Computed values

Q: What does r2SCAN meta-GGA give for Au1 Pd4 Y1 in F-43m?
A: The bulk modulus B_0 is 149 GPa.

Task: estimate the r2SCAN meta-GGA result for Cu1 Rh3 Sr2 in R-3m.
Answer: mean net atomic charge of Sr from Bader analysis 1.27 e, mean net atomic charge of Rh from Bader analysis -0.76 e and mean net atomic charge of Cu from Bader analysis -0.25 e